Simulation summary

crystal & space group & system & functional & result \\
\hline
hexagonal MoReB4(10-10) & P-6m2 & - & r²SCAN & surface energy per unit area 3.12 J m-2 \\
tetragonal Zn10PbSn & I41/amd & - & r²SCAN & net magnetization 0.00 μB per atom \\
cubic LiPdBe2 & Fm-3m & - & r²SCAN & formation energy -0.27 eV/atom \\
monoclinic nickel(II) dichromate & P21 & temperature: 300 & HSE & four-phonon scattering rate normalized to the total rate for heat-carrying phonons at room temperature (BTE at the HSE06 level) 37.7 %; κ-weighted median phonon MFP (HSE06, BTE, 300 K) 12.9 nm \\
orthorhombic Cs2NaCdBiTe & Pmc21 & - & r2SCAN+rVV10 & net magnetization 0.00 μB per atom \\
Bi3S4Br & C2/m & - & r2SCAN, of the electrons alone, at long wavelengths & birefringence δ 0.706; RI 2.611 \\
rhombohedral Ru3OsSi4 & R3 & - & r²SCAN & net magnetization 0.00 μB per atom \\
trigonal MgTiAs2O6 & P3m1 & temperature: 300 & Boltzmann equation in PET-MAD, on a structure that the potential relaxed and DFT didn't & ratio of coherences' conductivity κ_C to total lattice thermal conductivity at room temperature (Boltzmann equation, machine-learned force field) 12.00 %; relative contribution of four-phonon processes to the scattering of heat-carrying modes at room temperature, from the Boltzmann transport equation with a machine-learned potential 8.0 %; κ-weighted median phonon MFP (MLIP, BTE, 300 K) 20.1 nm; a-axis lattice thermal conductivity at room temperature (BTE, machine-learned potential) 4.80 W m-1 K-1; phononic thermal conductivity κ_ph parallel to the crystallographic b axis at room temperature from the BTE with a machine learning potential (MLP) 4.80 W m-1 K-1; c-axis phonon thermal conductivity κ_ph at room temperature (Boltzmann transport equation, MLFF) 4.37 W m-1 K-1 \\